According to r²SCAN+U, trirutile V2WO6 has a calculated Eg (direct) of 0.98 eV and a calculated SOC-corrected band gap of 0.96 eV.
At the HSE06 level, K3RuO3 in Cmcm shows a calculated Eg (direct) of 2.54 eV.